Calculated properties

dissociative electron ionisation of isolated NiCl₂(PH₃) (products: NiCl₂, PH₃⁺, 2 e⁻) by ωB97M-V//ωB97X-D3(BJ) (remark: not checked against measurements) → thermochemical threshold energy at 0 K 10.61 eV